DFT results

At the LAK with a full core hole on r²SCAN geometries level, the mean spectrum of 8 random O atoms in amorphous InGaZnO4 of low density (5.53 g/cm³) (defect-free, quenched sample 8, 1 eV broadening, energy scale calibrated to ZnO's measured peak) (remark: not checked against measurements; a learned potential made the glass) shows an O K-edge peak absorption cross section (single peak) of 0.93 Mb.